β-GaS, applied [1-100]–[0001] shear of +1.2%; DSH; calculated band gap 2.9 eV; vs lab value: unstrained GaS (P63/mmc): band gap = 2.5 eV
iridium silicide (IrSi2) (space group I4/mcm, No. 140); PBEsol (remark: without LO-TO splitting); highest Γ-point phonon frequency 467 cm⁻¹
Ru2Pt (space group R32); PET-OMat-S (machine-learned potential); average volume per atom 14 Å³/atom
Sn2VS3Se3 (space group R3, No. 146); OFR2; electronic DOS in a window of about ±0.2 eV centered on the Fermi energy 0.289 states/eV per atom